1. hexagonal La2O3 in P-3m1, vacancy of O next to interstitial H, charge -2, spin 3/2, on the O site with 4 La at a mean 2.39 Å, about C3v symmetry, nucleus: La with 6 O at 2.41 to 2.78 Å, with the most spin: HSE06 (remark: hardly checked against measurements for such a metal; the ground state is unsure; the orbital term is left out, and may be large; the isotropic part lacks core polarization) principal ¹³⁹La hyperfine value (smallest in size) 165 MHz, principal ¹³⁹La hyperfine value (middle in size) 165 MHz, principal ¹³⁹La hyperfine value (largest in size) 178 MHz